First-principles data

Crystal  System  Functional  Remark  Result
amorphous multicomponent oxide with In, Ga and Zn cations in a mole ratio of 4:2:3  O atom (bonded to 4 In; 3.86 Å from the defect) at an O vacancy (charge +2; the missing O was bonded to 1 In, 1 Ga and 2 Zn; nearest metals Zn at 2.1 Å, In at 2.5 Å, Ga at 2.6 Å, Zn at 2.7 Å and Zn at 3.5 Å)  HSE06 on r²SCAN geometries  such values missed their lab check; a learned potential made the glass; includes a lasting rearrangement of the glass  ¹⁷O quadrupole coupling C_Q (eQV_zz/h) 2.29 MHz
a-InGaZnO4 at a low density of 4.75 g/cm³  O atom (bonded to 2 Ga and 1 Zn at 1.86 to 1.99 Å), defect-free quenched configuration #7  HSE06 on r²SCAN geometries  such values missed their lab check; a learned potential made the glass  ¹⁷O quadrupole coupling C_Q (eQV_zz/h) 5.16 MHz
amorphous multicomponent oxide with In, Ga and Zn cations in a mole ratio of 4:1:1  O atom (bonded to 1 In, 1 Ga and 1 Zn; 3.00 Å from the defect) at interstitial H (charge -1; as H on metal; nearest metals Zn at 1.7 Å, Ga at 1.7 Å, Zn at 2.3 Å, Zn at 2.7 Å and Ga at 3.1 Å)  LAK on r²SCAN geometries  such values missed their lab check; a learned potential made the glass; usually not the lowest form at this charge  ¹⁷O quadrupole coupling C_Q (eQV_zz/h) 4.64 MHz
amorphous multicomponent oxide with In, Ga and Zn cations in a mole ratio of 3:2:1  O atom (bonded to 2 Ga and 2 Zn; 3.97 Å from the defect) at an O vacancy (charge +2; the missing O was bonded to 4 In; nearest metals In at 2.4 Å, In at 2.6 Å, In at 2.6 Å, In at 2.7 Å and Ga at 3.8 Å)  LAK on r²SCAN geometries  such values missed their lab check; a learned potential made the glass  ¹⁷O quadrupole coupling C_Q (eQV_zz/h) -2.45 MHz
amorphous multicomponent oxide with In, Ga and Zn cations in a mole ratio of 10:1:1  O atom (bonded to 3 In and 1 Ga; 2.83 Å from the defect) at interstitial H (charge -1; as a hydroxyl; nearest metals In at 2.6 Å, Ga at 2.7 Å, In at 2.7 Å, In at 3.1 Å and Zn at 3.2 Å)  r²SCAN  such values missed their lab check; a learned potential made the glass; metals trap two of the electrons, and in HSE06 such forms are almost never as stable as charge +1; includes a lasting rearrangement of the glass  ¹⁷O quadrupole coupling C_Q (eQV_zz/h) -2.39 MHz; quadrupole asymmetry parameter η 0.64
Ga-Zn-O in the amorphous phase (Ga:Zn at. ratio 2:1)  O atom (of a hydroxyl; neighbours Ga at 1.91 Å (which has 4 O), Ga at 2.02 Å (4 O); H at 0.975 Å; 0.97 Å from the defect) at an O vacancy holding two H (charge +2; as one H on metal and a hydroxyl; the missing O was bonded to 3 Ga; nearest metals Ga at 1.6 Å, Ga at 2.0 Å, Ga at 2.7 Å, Ga at 3.4 Å and Ga at 3.4 Å)  r²SCAN  such values missed their lab check; a learned potential made the glass; includes a lasting rearrangement of the glass  ¹⁷O quadrupole coupling C_Q (eQV_zz/h) -6.28 MHz; quadrupole asymmetry parameter η 0.60
amorphous Ga-Zn oxide (Ga:Zn = 1:2)  O atom (bonded to 1 Ga and 2 Zn; 3.78 Å from the defect) at an O vacancy (charge +2; the missing O was bonded to 1 Ga and 3 Zn; nearest metals Ga at 2.1 Å, Zn at 2.2 Å, Zn at 2.4 Å, Zn at 3.1 Å and Zn at 3.1 Å)  r²SCAN  such values missed their lab check; a learned potential made the glass; the sign means little, as η is near 1  ¹⁷O quadrupole coupling C_Q (eQV_zz/h) -4.73 MHz; quadrupole asymmetry parameter η 0.97
In-Ga-O in the amorphous phase (In:Ga at. ratio 1:2)  O atom (bonded to 3 Ga; 3.46 Å from the defect) at interstitial H (charge -1; as H on metal; nearest metals In at 1.8 Å, Ga at 2.1 Å, Ga at 3.1 Å, Ga at 3.4 Å and Ga at 3.7 Å)  HSE06 on r²SCAN geometries  such values missed their lab check; a learned potential made the glass; usually not the lowest form at this charge  ¹⁷O quadrupole coupling C_Q (eQV_zz/h) 5.10 MHz
amorphous In-Zn oxide (In:Zn = 1:3)  O atom (bonded to 1 In and 3 Zn; 3.16 Å from the defect) at an O vacancy (charge 0; the missing O was bonded to 1 In and 3 Zn; nearest metals Zn at 1.8 Å, Zn at 1.8 Å, Zn at 1.8 Å, In at 2.2 Å and Zn at 3.1 Å)  r²SCAN  such values missed their lab check; a learned potential made the glass; includes a lasting rearrangement of the glass; the sign means little, as η is near 1  ¹⁷O quadrupole coupling C_Q (eQV_zz/h) 1.25 MHz; quadrupole asymmetry parameter η 0.98
amorphous multicomponent oxide with In, Ga and Zn cations in a mole ratio of 1:3:6  O atom (bonded to 3 Zn; 3.12 Å from the defect) at an O vacancy (charge +2; the missing O was bonded to 1 Ga and 2 Zn; nearest metals Ga at 1.8 Å, Zn at 2.6 Å, Zn at 3.0 Å, Zn at 3.3 Å and Zn at 3.5 Å)  r²SCAN  such values missed their lab check; a learned potential made the glass; includes a lasting rearrangement of the glass  ¹⁷O quadrupole coupling C_Q (eQV_zz/h) 4.84 MHz; quadrupole asymmetry parameter η 0.80
amorphous In-Zn oxide (In:Zn = 1:5)  O atom (bonded to 1 In and 3 Zn; 2.83 Å from the defect) at an O vacancy (charge +2; the missing O was bonded to 4 Zn; nearest metals Zn at 1.7 Å, Zn at 2.1 Å, Zn at 2.9 Å, Zn at 2.9 Å and Zn at 3.0 Å)  LAK on r²SCAN geometries  such values missed their lab check; a learned potential made the glass  ¹⁷O quadrupole coupling C_Q (eQV_zz/h) 3.92 MHz
amorphous multicomponent oxide with In, Ga and Zn cations in a mole ratio of 1:3:2  O atom (bonded to 2 Ga and 1 Zn at 1.92 to 2.00 Å), defect-free quenched configuration #2  HSE06 on r²SCAN geometries  such values missed their lab check; a learned potential made the glass  ¹⁷O quadrupole coupling C_Q (eQV_zz/h) 3.93 MHz
amorphous In-Ga-Zn oxide (In:Ga:Zn = 2:2:1)  O atom (bonded to 2 In, 1 Ga and 1 Zn at 1.90 to 2.36 Å), defect-free, quenched sample 3  LAK on r²SCAN geometries  such values missed their lab check; a learned potential made the glass  ¹⁷O quadrupole coupling C_Q (eQV_zz/h) -1.49 MHz
amorphous multicomponent oxide with In, Ga and Zn cations in a mole ratio of 3:1:2  O atom (bonded to 1 In, 1 Ga and 2 Zn; 3.58 Å from the defect) at interstitial H (charge +1; as a hydroxyl; nearest metals Zn at 2.3 Å, Zn at 2.5 Å, Zn at 2.5 Å, In at 2.6 Å and In at 2.7 Å)  HSE06 on r²SCAN geometries  such values missed their lab check; a learned potential made the glass  ¹⁷O quadrupole coupling C_Q (eQV_zz/h) -3.31 MHz
In-Zn-O in the amorphous phase (In:Zn at. ratio 1:1)  O atom (bonded to 1 In and 3 Zn; 2.84 Å from the defect) at an O vacancy holding one H (charge +1; as H on metal; the missing O was bonded to 1 In and 3 Zn; nearest metals Zn at 1.9 Å, Zn at 2.0 Å, Zn at 2.1 Å, Zn at 2.7 Å and In at 3.0 Å)  r²SCAN  such values missed their lab check; a learned potential made the glass; includes a lasting rearrangement of the glass  ¹⁷O quadrupole coupling C_Q (eQV_zz/h) 2.98 MHz; quadrupole asymmetry parameter η 0.05
In-Ga-O in the amorphous phase (In:Ga at. ratio 2:1)  O atom (bonded to 4 In at 2.05 to 2.43 Å), defect-free quenched configuration #2  HSE06 on r²SCAN geometries  such values missed their lab check; a learned potential made the glass  ¹⁷O quadrupole coupling C_Q (eQV_zz/h) -3.34 MHz